compound; symmetry; theory; compression modulus [GPa]
Pb5O4(SO4); P21/c; DFT (r2SCAN); 29
lanthanum ruthenium silicide (La₂Ru₃Si); #166; DFT (r2SCAN); 140
PtCuGa4; P4/mmm; DFT (r2SCAN); 108
La6AsSe3S2; C2/m; r²SCAN+rVV10; 78
intermetallic Zr₂NiGa₈; #123; DFT (r2SCAN); 109
strontium manganese ruthenium oxide (Sr₈Mn₃RuO₁₆); #139; r²SCAN+U; 133
lanthanum manganese iron oxide (La₂MnFeO₆); #12; r²SCAN+U; 164
PdP₂O₆; #53; DFT (r2SCAN); 36